First-principles data

The complex formed by Ta replacing Zr and Y replacing Zr in m-zirconia (charge -1, spin 1/2, about C1 symmetry, nucleus: Y with 7 O at 2.18 to 2.37 Å, part of the defect, 3.34 Å from the atom with the most spin) was studied in r²SCAN on HSE06 geometries, where its spin density integrated over the atom's Voronoi cell equals 0.001 electrons.
Within HSE06, Ta on Ga's site in zinc-blende GaP (space group F-43m) (charge 0, spin 1, about Td symmetry, nucleus: Ga with 4 P at 2.36 Å, 7.72 Å from the atom with the most spin, mean of 12 alike) is found to have a spin density integrated over the atom's Voronoi cell of 0.002 electrons and a l = 1 component of the spin population in the atom's PAW sphere of 0.001 electrons.
Co replacing Si in 3C-silicon carbide (space group F-43m, No. 216) (3C polytype, charge 0, spin 1/2, about Cs symmetry, nucleus: Si with 4 C at 1.87 to 1.89 Å, 3.13 Å from the atom with the most spin, mean of 2 alike) was studied in HSE06, where its spin density integrated over the atom's Voronoi cell equals 0.012 electrons, its s contribution to the site's PAW-sphere spin magnetisation equals 0.003 electrons and its l = 1 component of the spin population in the atom's PAW sphere equals 0.006 electrons.
The complex formed by Ge on a lattice site and Mg on a lattice site in diamond (carbon) (charge +1, spin 1/2, about Cs symmetry, nucleus: C with 3 C at 1.51 to 1.53 Å and 1 Ge at 1.85 Å, 4.26 Å from the atom with the most spin) was studied in r²SCAN on HSE06 geometries, where its spin density integrated over the atom's Voronoi cell equals 0.085 electrons.
Within HSE06, the complex formed by S replacing O and S replacing O in monoclinic hafnium oxide (space group P2_1/c, No. 14) (charge -1, spin 1/2, on the O site with 3 Hf at a mean 2.08 Å and the O site with 3 Hf at a mean 2.08 Å, about C1 symmetry, nucleus: Hf with 7 O at 2.04 to 2.20 Å, 4.02 Å from the atom with the most spin) is found to have a spin density integrated over the atom's Voronoi cell of 0.016 electrons, a s contribution to the site's PAW-sphere spin magnetisation of 0.001 electrons and a d-orbital spin population in the atom's PAW sphere of 0.015 electrons.
Sn on In's site next to a vacancy of P in zinc-blende InP (space group F-43m) (charge +1, spin 1/2, about Cs symmetry, nucleus: In with 4 P at 2.55 to 2.58 Å, 4.22 Å from the atom with the most spin, mean of 2 alike) was studied in DD-PBE0 on HSE06 geometries (remark: this charge is never the stable one), where its spin density integrated over the atom's Voronoi cell equals 0.013 electrons.
Within HSE06, Hg replacing Si in α-quartz silica (space group P3_221, No. 154) (charge +1, spin 3/2, about C1 symmetry, nucleus: Si with 4 O at 1.59 to 1.67 Å, 1.67 Å from the atom with the most spin) (remark: a lower, rearranged state exists; the ground state is unsure) is found to have a spin density integrated over the atom's Voronoi cell of -0.005 electrons, a s contribution to the site's PAW-sphere spin magnetisation of -0.005 electrons, a l = 1 component of the spin population in the atom's PAW sphere of -0.009 electrons and a d-orbital spin population in the atom's PAW sphere of 0.003 electrons.
Within PBEsol on HSE06 geometries, the complex formed by Y replacing La and a H interstitial in hexagonal lanthanum oxide (charge 0, spin 1/2, about Cs symmetry, nucleus: Y with 7 O at 2.24 to 2.74 Å, part of the defect, 4.8 Å from the atom with the most spin) (remark: this charge is never the stable one) is found to have a spin density integrated over the atom's Voronoi cell of 0.003 electrons.
Within HSE06, Nb on a lattice site in germanium-I (at the measured lattice, charge -1, spin 1, about Td symmetry, nucleus: Ge with 4 Ge at 2.44 to 2.45 Å, 4.04 Å from the atom with the most spin, mean of 12 alike) is found to have a spin density integrated over the atom's Voronoi cell of 0.012 electrons, a s contribution to the site's PAW-sphere spin magnetisation of 0.004 electrons and a l = 1 component of the spin population in the atom's PAW sphere of 0.005 electrons.
Within DD-PBE0 on HSE06 geometries, Ag replacing Ti in rutile titanium dioxide (charge 0, spin 1/2, about D2h symmetry, nucleus: Ti with 6 O at 1.92 to 2.02 Å, 2.97 Å from the atom with the most spin, mean of 2 alike) (remark: this charge is never the stable one) is found to have a spin density integrated over the atom's Voronoi cell of 0.010 electrons.
Within HSE06, the complex formed by Si replacing Y and a missing O atom in cubic yttrium oxide (charge +2, spin 1/2, on the Y site with 6 O at a mean 2.28 Å, about C1 symmetry, nucleus: Y with 5 O at 2.20 to 2.51 Å, 4.01 Å from the atom with the most spin) is found to have a spin density integrated over the atom's Voronoi cell of 0.189 electrons, a s contribution to the site's PAW-sphere spin magnetisation of 0.013 electrons, a l = 1 component of the spin population in the atom's PAW sphere of 0.039 electrons, a d-orbital spin population in the atom's PAW sphere of 0.045 electrons and a f-orbital spin population in the atom's PAW sphere of 0.003 electrons.
The complex formed by Sb on a lattice site and Se on a lattice site in diamond cubic silicon (space group Fd-3m, No. 227) (charge 0, spin 1/2, about C3v symmetry, nucleus: Si with 4 Si at 2.34 to 2.36 Å, 5.79 Å from the atom with the most spin, mean of 3 alike) was studied in r²SCAN on HSE06 geometries (remark: probably depends on the cell's size), where its spin density integrated over the atom's Voronoi cell equals 0.006 electrons.
The complex formed by W replacing Hf and a H interstitial in ordered Hf0.5Zr0.5O2 (space group Pc, No. 7) (polar orthorhombic phase, Hf and Zr in alternate (001) planes, charge +1, spin 1, about C1 symmetry, nucleus: Hf with 7 O at 2.04 to 2.24 Å, 3.42 Å from the atom with the most spin) was studied in PBEsol on HSE06 geometries, where its spin density integrated over the atom's Voronoi cell equals 0.007 electrons.
Within PBEsol on HSE06 geometries, B on Si's site next to Si on N's site in beta-Si3N4 (space group P63/m) (charge +1, spin 1/2, on the N site with 3 Si at a mean 1.73 Å, about C1 symmetry, nucleus: Si with 3 N at 1.71 to 1.72 Å and 1 Si at 2.21 Å, 2.21 Å from the atom with the most spin) is found to have a spin density integrated over the atom's Voronoi cell of 0.030 electrons.
Within r²SCAN on HSE06 geometries, the complex formed by Sn replacing Ge and a missing Si atom in zincblende Si0.5Ge0.5 (an ordered alloy, charge 0, spin 1, about C3v symmetry, nucleus: Si with 4 Ge at 2.40 Å, 5.99 Å from the atom with the most spin, mean of 6 alike) (remark: the ground state is unsure; probably depends on the cell's size) is found to have a spin density integrated over the atom's Voronoi cell of 0.012 electrons.
Bi replacing Sn in cassiterite (tin dioxide) (charge 0, spin 1/2, about D2h symmetry, nucleus: Sn with 6 O at 2.04 to 2.08 Å, 3.78 Å from the atom with the most spin, mean of 4 alike) was studied in HSE06, where its spin density integrated over the atom's Voronoi cell equals 0.003 electrons, its s contribution to the site's PAW-sphere spin magnetisation equals 0.003 electrons, its l = 1 component of the spin population in the atom's PAW sphere equals 0.001 electrons, its d-orbital spin population in the atom's PAW sphere equals 0.001 electrons and its f-orbital spin population in the atom's PAW sphere equals 0.001 electrons.